{"formula": "w-AlN", "case": "B_Al-V_N pair, charge +2, spin 1/2, about Cs symmetry, nucleus: N with 4 Al at 1.85 to 1.92 Å, 1.85 Å from the atom with the most spin, mean of 2 alike", "xc": "HSE06", "a_iso(¹⁴N) [MHz]": 6.16, "axial part b of the ¹⁴N hyperfine interaction (A∥ = a_iso + 2b) [MHz]": 1.53, "quadrupolar coupling constant C_Q for nitrogen-14 [MHz]": 0.53, "EFG asymmetry parameter η": 0.57, "site spin magnetisation (Voronoi-cell integration) [electrons]": 0.029, "PAW-sphere s spin population of the atom [electrons]": 0.002}